- D019 WCo3 (P63/mmc), -1.2% biaxial strain in the (0001) plane: DFT (PBEsol) (remark: doubtful) energy relative to the unstrained cell 6.857 meV/atom
- lithium tetraselenophosphate (No. 31), -1.6% (010) biaxial strain: DFT (r2SCAN) energy relative to the unstrained cell 1.553 meV/atom, mean in-plane stress, positive in tension -0.670 GPa
- B19 TiAu (Pmma), +1.5% uniaxial strain along [010]: EAM (force field) energy relative to the unstrained cell 0.792 meV/atom, uniaxial stress, positive in tension 0.910 GPa
- Al5Cu3Ag2 (No. 8), -2.4% (100) biaxial strain: DFT (r2SCAN) (remark: doubtful) energy relative to the unstrained cell 11.86 meV/atom
- L10 IrNb, -1% uniaxial strain parallel to [001]: DFT (r2SCAN) (remark: doubtful) energy relative to the unstrained cell 2.041 meV/atom
- YGdP2 (No. 166), -2.4% (0001) biaxial strain: PET-OMat-S (machine-learned potential) energy relative to the unstrained cell 12.00 meV/atom, mean in-plane stress, positive in tension -3.530 GPa
- germanium carbide (No. 194), -3.6% uniaxial strain parallel to [0001]: rev-vdW-DF2 energy relative to the unstrained cell 2.815 meV/atom, uniaxial stress, positive in tension -1.341 GPa
- SnNb2O6 (C2/c), +1.5% biaxial strain in the (001) plane: DFT (r2SCAN) energy relative to the unstrained cell 3.691 meV/atom, mean in-plane stress, positive in tension 3.254 GPa
- Rh7Ag (Fm-3m), -1.2% biaxial strain in the (001) plane: PET-MAD-S 1.6 (machine-learned potential) energy relative to the unstrained cell 4.553 meV/atom, mean in-plane stress, positive in tension -4.336 GPa
- Sc4Se3Te3 (R-3m), -1.5% biaxial strain in the (0001) plane: rev-vdW-DF2 energy relative to the unstrained cell 3.945 meV/atom, mean in-plane stress, positive in tension -1.453 GPa
- Al3Pt2 (No. 164), -2.4% uniaxial strain parallel to [0001]: DFT (PBEsol) (remark: doubtful) energy relative to the unstrained cell 8.166 meV/atom
- ZnLuPO (No. 166), -1.2% uniaxial strain parallel to [0001]: DFT (r2SCAN) energy relative to the unstrained cell 1.391 meV/atom, uniaxial stress, positive in tension -2.176 GPa